| formula | symmetry | case | theory | computed smallest direct gap [eV] |
|---|---|---|---|---|
| YLuN₂ | P3̄m1 | under 12 GPa | r²SCAN | 0.764 |